Computed values

Mg2InB2 (P-6m2) by GGA-PBEsol → phonon-limited resistivity at 300 K along the best direction 6.59 μΩ cm, ratio of the highest to the lowest resistivity by direction 4.73, phonon-limited resistivity at 77 K by Ziman's formula 1.54 μΩ cm, rise of the phonon-limited resistivity with temperature at 300 K 0.386 % per K, Drude lifetime of the electrons at 300 K 17.0 fs, plasma energy in PBEsol 5.67 eV